{"compound": "KTaO2", "space_group": "R3m", "method": "SevenNet-l3i5 (machine-learned potential)", "G_Hill [GPa]": 73.13, "E_VRH [GPa]": 190.5, "single-crystal elastic constant C11 [GPa]": 316.3, "single-crystal elastic constant C12 [GPa]": 160.5, "single-crystal elastic constant C13 [GPa]": 69.13, "single-crystal elastic constant C33 [GPa]": 249.9}
{"compound": "tetragonal In4AlP3Bi2", "space_group": "I-4m2, No. 119", "method": "r2SCAN", "G_Hill [GPa]": 26.54, "E_VRH [GPa]": 68.37, "single-crystal elastic constant C11 [GPa]": 94.62, "single-crystal elastic constant C12 [GPa]": 26.93, "single-crystal elastic constant C13 [GPa]": 41.38, "single-crystal elastic constant C33 [GPa]": 75.29}